Simulation summary

Q: What does rev-vdW-DF2 on r²SCAN+rVV10 geometries give for the reaction Si-O + NH3 → Si-NH2 + H-O of one molecule with one Si-O bond in P-doped silica glass (PSG, atomic P/Si = 1/8, Si32P4O74 supercell) (at one 1.63 Å bond picked for a low transition state and for a low product, with the attacked Si bonded to 4 O, and the leaving O to 1 P and 1 Si at an angle of 155° to the bond) (remark: not checked against measurements; the glass is a bond-switching model)?
A: The pre-reaction complex (PRC) formation energy from the free gas molecule and the empty glass host is -0.66 eV.

Q: What does r²SCAN+rVV10 with HSE06 band edges + a hydrogenic model with r²SCAN's band mass give for La at the Cd position in wurtzite cadmium sulphide in No. 186 (under the most favourable growth conditions for the dopant, Δμ_La = -3.97 eV and Δμ_Cd = 0 eV relative to the elemental phases) (remark: not checked against measurements)?
A: The defect formation energy at the valence band maximum (q = 0) is 1.68 eV.

Q: What does ωB97M-V/SMD//B3LYP-D4 give for the third transition state in the aqueous cleavage of the Si-O bond of Si(OH)3-OZr(OH)3 (a cluster model of a silicate of Zr) by HF2⁻ (3 further explicit waters, etchant at 1 mol/L, associative path; at this point: Si-O breaks)?
A: The WBI of the Si–O bond to the leaving group is 0.23, the IAO atomic charge at the Si centre is 1.93 e and the partial charge on the leaving oxygen from intrinsic atomic orbital analysis is -0.85 e.

Task: estimate the r2SCAN meta-GGA result for an interstitial Ir atom in wurtzite gallium(III) nitride (total magnetic moment 1 μB for q = 0 and 0 μB for q = -1).
Answer: ΔQ (0/-1) 1.34 amu^½ Å and max. atomic displacement, 0/-1 0.13 angstrom

Task: estimate the r²SCAN+rVV10 result for the band of the antisymmetric Hf-Cl stretch of Cl bonded to Hf (one mode per cell) at the reacting site before the step O-HfCl3* + H2S → O-HfCl2(SH)* + HCl (earlier: HfCl4 binds at O-H and loses Cl as HCl) on alpha-cristobalite SiO2 (101) surface carrying 4.9 × 10¹⁴ single silanols/cm² (lateral cell size 1.6 nm²) (remark: not checked against measurements; less sure, as it couples to atoms that were held).
Answer: IR band intensity per simulation cell (electric field along the surface normal) 5.5 km/mol

Q: What does r²SCAN ΔSCF on r²SCAN+rVV10 geometries give for an N atom (bonded to 2 C and Hf) of intact adsorbed HfCp(NMe2)3 on clean RuAl(110) (1.00 nm⁻² coverage) (remark: its lab check passed, but had no case like this; partly dissociated, with a bond stretched by over 18%; at best metastable, as a reacted form is lower; the hole is probably overscreened in this small cell; a charge-transfer final state, so the main line may lie higher)?
A: The N 1s binding energy (referenced to the Fermi level, calibrated to one measured line) is 397.85 eV.

Task: estimate the PBEsol on rescaled r²SCAN geometries result for an isolated 1.13 nm thick (110) slab of MoSi2 (molybdenum disilicide) in No. 139 (conduction along [1-1-1] at 300 K, 5 atomic planes thick) (remark: not checked against measurements).
Answer: Sharvin conductance per unit width 4.99 G₀/nm, Sharvin conductance per unit area 0.342 ×10¹⁵ S/m², (G_bal/A)/(G_bal/A)_bulk 2.20 and σ/σ_bulk (same constant τ) 1.47

Task: estimate the LAK on r²SCAN geometries result for an In atom (bonded to 6 O at 2.11 to 2.38 Å) in indium zinc oxide (amorphous, 1 In per 3 Zn) (defect-free quenched configuration #2) (remark: such values missed their lab check, which had only other elements; a learned potential made the glass).
Answer: indium-115 quadrupolar coupling C_Q 228 MHz

Q: What does r²SCAN+rVV10 + harmonic transition-state theory on rescaled rev-vdW-DF2 geometries and vibrations give for inward hydrogen diffusion at TiSi2(111) (C54 phase, Si-terminated) (axes a < b < c, 1.5 H atoms/nm², from its most stable site up to 2.15 Å deep to that 2.15 to 4.3 Å deep, no tunneling) (remark: not checked against measurements; the clean surface is partly reconstructed)?
A: The common logarithm of the first-order rate constant (s⁻¹) at 200 °C is 8.0, the common logarithm of the first-order rate constant (s⁻¹) at 300 °C is 8.9 and the common logarithm of the first-order rate constant (s⁻¹) at 400 °C is 9.6.

Q: What does RPBE on r²SCAN geometries give for Co at the Ti position in AlN2Ti in No. 141 (chemically ordered alloy) (remark: not checked against measurements)?
A: The Co impurity formation energy, referenced to bulk Co and bulk Ti is 3.39 eV.

Task: estimate the r²SCAN+rVV10 result for a substrate-free Hf0.5Zr0.5O2 film 12 cation layers thick, cut parallel to the (001) plane of the monoclinic P21/c crystal (alternating Hf and Zr planes, bare surfaces) (remark: not checked against measurements).
Answer: E_surf (mean of both faces) 1.93 J/m2, energy with respect to the bulk monoclinic (P21/c) phase 267.8 meV per cation, bulk energy difference ΔE, parent phase minus monoclinic (P21/c) phase 0.4 meV per cation and size of the vacuum-level shift from one face to the other 0.29 eV

Q: What does r²SCAN with spin–orbit coupling give for Rb2Au3 in Immm (r2SCAN structure, axes a < b < c)?
A: The product of bulk resistivity and electron mean free path for current along a, with constant mean free path is 24.1 ×10⁻¹⁶ Ω m², the (ρ₀λ)_b, constant mean free path is 23.1 ×10⁻¹⁶ Ω m², the product of bulk resistivity and electron mean free path for current along c, with constant mean free path is 81.3 ×10⁻¹⁶ Ω m² and the resistivity-mean free path product ρλ in the constant-λ approximation (from the orientationally averaged conductivity) is 30.9 ×10⁻¹⁶ Ω m².

Task: estimate the PBE0-D3(BJ)//ωB97X-D3(BJ) result for the gas-phase electron-impact dissociative ionization CF3OH + e⁻ → OH⁺ + CF3 + 2e⁻ (parent molecule: trifluoromethanol).
Answer: thermochemical onset at 0 K 17.67 eV

Task: estimate the r²SCAN+rVV10 result for a substrate-free ZrO2 film with a thickness of 8 cation layers, cut parallel to the (011) plane of the polar Pca21 crystal (c-axis polarization, 38 Å² cell, 1 H2O added to each surface, 1 H⁺ relocated from the positively poled to the negatively poled surface) (remark: not checked against measurements).
Answer: interlayer relaxation between cation layers 7 and 8 relative to the bulk (numbered from the positive polar surface) -7.5 %

Q: What does RPBE-D3//r²SCAN+rVV10 give for Co(acac)2 adsorbed on hydroxylated α-Al2O3(0001), with 15.3 bridging OH per nm² (coverage 0.73 per nm², intact) (remark: not checked against measurements)?
A: The binding energy to the surface (negative if bound) is -1.72 eV.

Task: estimate the HSE06 (partly with r²SCAN force constants) + T-matrix result for Ca on Si's site in zinc-blende GeSi in F-43m (ordered model, charge -2, Ca relaxed off the site) (remark: not checked against measurements; from a small supercell, whose images affect the defect strongly; the real, disordered material conducts heat much less well).
Answer: phonon frequency at the scattering resonance 1.8 THz